Simulation summary

Calculations on N_O + H near the interface of amorphous HfO$_2$ on amorphous In$_2$O$_3$ (0.6 Å into the amorphous In2O3 from interface 1) with TASK (remark: one site in one model; a metastable level in HSE06; the glass itself may hold the carrier; the passivant doesn't stay bonded at the defect; includes a wider rearrangement of the stack; the same calculation in HSE06 missed its lab check) yield an E$_t$ − E$_v$ (+3/+2), a-In$_2$O$_3$ of 1.65 eV.